grain boundary diffusion of O along the Σ5 (210)[001] symmetric tilt grain boundary in fcc Ir by RPBE (remark: the same calculation in r2SCAN missed its lab check) -> diffusion barrier of interstitial O along [001] 1.02 eV, diffusion barrier of interstitial O along [1-20] 1.02 eV